Computed values

* Co(0001) (bare) versus SiOCH, represented by methylated amorphous SiO2 with 2.8 Si–CH3 and 1.4 OH per nm², initial uptake of bis(ethylcyclopentadienyl)ruthenium after the inhibitor 3-hexyne (100 Pa; a layer with a one-molecule gap in each cell wherever it stays), precursor at 10 Pa: transition-state theory on r²SCAN+rVV10 (no better than guessing on published processes) (remark: this method missed its lab check on sticking probabilities; first steps on ideal surfaces, not a film's selectivity; one patch of a glass that a learned potential made; the slab may have a lower form; this approach missed its lab check on selectivity; uptake on Co(0001) is rough; uptake on SiOCH may be too high) log10 of the relative uptake rate on Co(0001) versus SiOCH at 250 °C 11.8, log10 of the relative uptake rate on Co(0001) versus SiOCH at 350 °C 9.1